DFT results

OH-terminated amorphous SiO₂ (4.1 OH nm⁻²), etch step (*O)3SiCl + HCl(g) → (*O)2SiCl2 + *OH (HCl breaking the Si-O back bond), at the Si that starts bonded to O at 1.61, O at 1.62, O at 1.64 and Cl at 2.04 Å, whose 1.64 Å bond breaks, 1.45 nm² cell by r2SCAN+rVV10 (remark: one patch of a glass that a learned potential made; one site of one small amorphous model; the reference surface relaxed to a lower form; the surface is metastable, as it has a lower form) → energy of the highest occupied state of the initial slab, referenced to vacuum -7.96 eV, pre-reaction lowest unoccupied energy level of the slab with respect to vacuum -1.66 eV, change in surface-normal dipole per cell at the TS vs. the pre-reaction surface (outward positive) -0.39 e Å
Si(100)-(2×1), with one H on each dimer atom, etch step (*O)(*Si)(*SiH)SiH + HCl(g) → (*O)(*SiH)SiHCl + *SiH (HCl breaking the Si-Si back bond; O inserted in one of its back bonds), 1.18 nm² cell by r2SCAN+rVV10 (remark: its k-points omit Γ, so the gap may be too wide) → energy of the highest occupied state of the initial slab, referenced to vacuum -5.34 eV, pre-reaction lowest unoccupied energy level of the slab with respect to vacuum -3.49 eV
hydroxylated monoclinic HfO2(001), with 7.6 bridging OH per nm², reaction O-H* + ZrCl4 → O-ZrCl3* + HCl (first ligand exchange), 1.06 nm² cell by r2SCAN+rVV10 → energy of the slab's highest occupied state with respect to vacuum prior to reaction -7.11 eV, lowest unoccupied energy level of the starting slab with respect to vacuum -2.31 eV, out-of-plane dipole moment change per cell from the starting surface to the transition state (outward positive) -0.70 e Å
amorphous Si₃N₄ functionalized with NH₂ (4.3/nm²) and NH (4.3/nm²), etch step (*N)2Si(OH)2 + H2O(g) → (*N)Si(OH)3 + *NH (H2O breaking the Si-N back bond; once the site has reacted with 1 H2O), at the Si that starts bonded to O at 1.63, O at 1.66, N at 1.75 and N at 1.79 Å, whose 1.75 Å bond breaks, 1.16 nm² cell by r2SCAN+rVV10 (remark: one patch of a glass that a learned potential made; one site of one small amorphous model; the surface is metastable, as it has a lower form) → energy of the highest occupied state of the initial slab, referenced to vacuum -4.94 eV, pre-reaction lowest unoccupied energy level of the slab with respect to vacuum -1.01 eV, change in surface-normal dipole per cell at the TS vs. the pre-reaction surface (outward positive) -0.07 e Å, Hirshfeld partial charge on the reacting silicon in the transition state 0.51 e